Calculated properties

formula, space group, functional, "E_ads(CH4, molecular) (MLIP energies and geometries) [eV]"
Hf3Sc5(0001) slab, "P-6m2, #187", PET-MAD, -0.25
V7HfS14(0001) slab, "P-3, #147", PET-MAD, -0.66
Pd4Se(112) slab, "P-42_1c, #114", PET-MAD, -0.33